| compound | space group | system | expt. | theory | remark | result |
|---|---|---|---|---|---|---|
| La7YO12 | Pm | -1.6% (001) biaxial strain | - | HSE | - | unit-cell edge length a 6.148 angstrom; unit-cell parameter b 3.498 angstrom; length of lattice vector c 14.07 angstrom; crystal density 6.878 g/cm^3; mean nearest-neighbour distance 2.364 angstrom; shortest La–neighbor distance in the first coordination shell 2.298 angstrom |
| Cr2Hf2C3 | R3m | - | - | r²SCAN | - | unit-cell edge length a 3.171 angstrom; length of lattice vector c 27.60 angstrom; crystal density 10.30 g/cm^3; mean nearest-neighbour distance 2.094 angstrom; shortest C–neighbor distance in the first coordination shell 1.895 angstrom; longest C–neighbour distance in the first coordination sphere 2.304 angstrom |
| 2H-NbS2 | P63/mmc | - | a = 3.31, c = 11.89 Å (2H), density = 4.41 g/cm³ (hexagonal) | r²SCAN+D3(BJ) | - | unit-cell edge length a 3.331 angstrom; length of lattice vector c 11.93 angstrom; crystal density 4.550 g/cm^3; mean nearest-neighbour distance 2.470 angstrom; shortest S–neighbor distance in the first coordination shell 2.470 angstrom; longest S–neighbour distance in the first coordination sphere 2.470 angstrom |
| Y3Cu2In3 | P-62m | - | - | GGA-PBEsol | doubtful: the k-mesh, or the interpolation on it, may be too coarse | unit-cell edge length a 7.453 angstrom; length of lattice vector c 3.671 angstrom |
| NbV3Mo2Si2 | Pmm2 | +1.5% [010] uniaxial strain | - | r²SCAN | - | unit-cell edge length a 4.775 angstrom; unit-cell parameter b 4.967 angstrom; length of lattice vector c 4.772 angstrom; crystal density 7.244 g/cm^3; mean nearest-neighbour distance 2.471 angstrom; shortest Mo–neighbor distance in the first coordination shell 2.468 angstrom |
| In4AlN3As2 | Cm | +2% [010] uniaxial strain | - | r²SCAN | - | unit-cell edge length a 12.40 angstrom; unit-cell parameter b 3.791 angstrom; length of lattice vector c 9.336 angstrom; crystal density 6.054 g/cm^3; mean nearest-neighbour distance 2.177 angstrom; shortest Al–neighbor distance in the first coordination shell 1.872 angstrom |
| P4SO6 | P21/c | at 1 GPa | - | r²SCAN+D3(BJ) | - | unit-cell edge length a 8.062 angstrom; unit-cell parameter b 8.867 angstrom; length of lattice vector c 9.209 angstrom; crystal density 2.542 g/cm^3; mean nearest-neighbour distance 1.646 angstrom; shortest P–neighbor distance in the first coordination shell 1.592 angstrom |
| Ca2CdO3 | Immm | - | - | HSE | - | unit-cell edge length a 3.386 angstrom; unit-cell parameter b 4.781 angstrom; length of lattice vector c 10.08 angstrom; crystal density 4.899 g/cm^3; mean nearest-neighbour distance 2.381 angstrom |
| Ge13SiC2 | Cm | -1% [001] uniaxial strain | - | r²SCAN | - | unit-cell edge length a 25.73 angstrom; unit-cell parameter b 3.823 angstrom; length of lattice vector c 6.528 angstrom; crystal density 5.320 g/cm^3; mean nearest-neighbour distance 2.234 angstrom; shortest Si–neighbor distance in the first coordination shell 2.333 angstrom |
| Sr2RuFeO6 | C2/m | -1% uniaxial strain along [100] | - | HSE | doubtful: a label or description may not fit the structure that was computed | unit-cell edge length a 9.601 angstrom |
| Pd2Ge | P4/nmm | -2.4% (001) biaxial strain | unstrained Pd2Ge (Fe2P type, P-62m): density = 10.69 g/cm³ (X-ray density) | r²SCAN | - | unit-cell edge length a 3.717 angstrom; length of lattice vector c 6.548 angstrom; crystal density 10.48 g/cm^3; mean nearest-neighbour distance 2.458 angstrom; shortest Pd–neighbor distance in the first coordination shell 2.425 angstrom; longest Pd–neighbour distance in the first coordination sphere 3.046 angstrom |
| NbAu6Ag | C2/m | -1.2% [001] uniaxial strain | - | r²SCAN | - | unit-cell edge length a 9.076 angstrom; unit-cell parameter b 4.176 angstrom; length of lattice vector c 8.254 angstrom; crystal density 16.48 g/cm^3; mean nearest-neighbour distance 2.861 angstrom; shortest Ag–neighbor distance in the first coordination shell 2.900 angstrom |